Zn3SSe2 [P3m1, no. 156] was studied in DFT (PBEsol), where its lowest Γ-point phonon frequency excluding acoustic modes (imaginary reported as negative) equals 48.45 cm⁻¹, its orientationally averaged electronic relative permittivity εr,∞ equals 7.005 and its polarization-averaged long-wavelength refractive index equals 2.647.